First-principles data

With PBEsol on rescaled r²SCAN geometries, we obtain for cleavage through a sheet of Mg on Mo sites in the (100) plane of Mo [Im-3m] (2.52 Mg per nm² or 1 per 4 primitive cells of the plane, neutral cell, cut between atomic planes 1.58 Å apart) (remark: not checked against measurements; may be of another magnetic state) a relaxed work of separation (both faces together) of 6.08 J/m². With r²SCAN+rVV10 on r²SCAN geometries, we obtain for decohesion at a (111) layer of tantalum atoms substituting for rhodium in rhodium [No. 225] (Ta areal density 4.0 nm⁻², i.e. 1 per 4 in-plane primitive cells, uncharged cell, interlayer spacing 2.19 Å at the cut) (remark: not checked against measurements; r2SCAN probably overstates the clean faces' magnetism) a relaxed work of separation (both faces together) of 5.62 J/m². Calculations on cleavage on the (100) plane of FeAl [Pm-3m] (cut between atomic planes 1.42 Å apart, with Fe outermost on one side and Al on the other, reconstructed in a cell of 5.68 × 5.68 Å) with PBEsol on rescaled r²SCAN geometries (remark: not checked against measurements) yield a relaxed work of separation (both faces together, for the lowest structure found in r2SCAN) of 5.75 J/m².